First-principles data

## Sr₂Sn₄TeS₅ (C2)
AM05 results
me*: 0.18 m_0